[PET-OMAD-S (machine-learned potential)] B2Nb3Sn2Ti in P3m1, no. 156: shear modulus (Hill average) = 76.26 GPa, Young's modulus (Hill average) = 192.6 GPa, elastic constant C11 = 219.7 GPa, elastic constant C12 = 87.57 GPa, elastic constant C13 = 96.06 GPa, elastic constant C33 = 217.1 GPa
[r²SCAN] CaGa2Se2Te2 in Cccm, no. 66, +3.6% biaxial strain in the (001) plane, other dimensions held: hole mass (harmonic mean over directions) = 0.593 m_e, energy relative to the unstrained cell = 19.46 meV/atom, mean in-plane stress, positive in tension = 2.764 GPa
[PBEsol] BePb3STe3 in R3m, no. 160: volume = 33.0 Å³ per atom
[HSE06] BiCu2O2Se2Y in Cmm2, no. 35, Cmm2 order: energy of formation = -1.46 eV per atom